Eu2SiS4 (europium(II) thiosilicate) (P21/m, No. 11)
functional: r2SCAN+rVV10
ρ_calc: 4.73 g/cm3
decomposition energy (negative if stable): -38 meV per atom
cohesive energy per atom: 4.93 eV per atom
observed: density 4.561 g/cm³ (monoclinic, single crystal, calculated from X-ray cell)

Ni2CoSe3 (P63/mcm, No. 193)
functional: DFT (r2SCAN)
ρ_calc: 7.16 g/cm3
decomposition energy (negative if stable): 50 meV per atom
cohesive energy per atom: 3.89 eV per atom
electronic DOS g(EF): 0.37 per eV per atom

NiTeO4 (P21/c, No. 14)
functional: r2SCAN+U+rVV10
ρ_calc: 6.35 g/cm3
decomposition energy (negative if stable): -54 meV per atom

RbSn (P42/nmc)
functional: DFT (r2SCAN)
ρ_calc: 3.82 g/cm3
cohesive energy per atom: 2.36 eV per atom

NaCuMnTe2 (P63/mmc, No. 194)
functional: DFT (r2SCAN)
ρ_calc: 5.14 g/cm3
cohesive energy per atom: 3.15 eV per atom
electronic DOS g(EF): 0.00 per eV per atom

InS (R-3m)
functional: DFT (r2SCAN)
ρ_calc: 5.13 g/cm3
decomposition energy (negative if stable): 107 meV per atom
cohesive energy per atom: 3.28 eV per atom
observed: InS (orthorhombic, Pnnm): density 5.2 g/cm³ (298 K)

K2Se3 (Cmc21)
functional: r2SCAN+rVV10
ρ_calc: 3.51 g/cm3
decomposition energy (negative if stable): -40 meV per atom
cohesive energy per atom: 2.95 eV per atom
observed: density 3.31 g/cm³ (directly measured, not X-ray density)

CrMoO(PO4) (C2/c, No. 15)
functional: r2SCAN+rVV10
ρ_calc: 4.60 g/cm3
decomposition energy (negative if stable): 161 meV per atom
cohesive energy per atom: 5.57 eV per atom